Computed values

With r2SCAN, we obtain for a Ni3Sb contact to 6H-SiC(0001) an interfacial energy of 1.09 J/m².

With r2SCAN, we obtain for NiAl on AlGaAs2(110) an interfacial energy of 1.35 J/m².

Calculations on a ScCo contact to InAs(100) with r2SCAN yield an interfacial energy of -0.07 J/m².

With r2SCAN, we obtain for Zr on AlGaSb2(001) an interfacial energy of -0.56 J/m².

With r2SCAN, we obtain for a TiAl2 contact to GaN(0001) an interfacial energy of -0.60 J/m².

With r2SCAN, we obtain for a Cr3Si contact to Si(100), with Cl segregated at the interface an interfacial energy of 1.72 J/m².

With r2SCAN, we obtain for Pt2Si on InP(001) an interfacial energy of 0.84 J/m².

Calculations on a HfOs contact to InAs(100) with r2SCAN yield an interfacial energy of 0.72 J/m².

With r2SCAN, we obtain for a Ni2Si contact to c-BN(001) an interfacial energy of 3.87 J/m².

Calculations on a Tm contact to BeTe(110) with r2SCAN yield an interfacial energy of -2.35 J/m².

With r2SCAN, we obtain for an YPd3 contact to 3C-SiC(100) an interfacial energy of 0.98 J/m².

With r2SCAN, we obtain for PdSn3 on 3C-SiC(110) an interfacial energy of 2.00 J/m².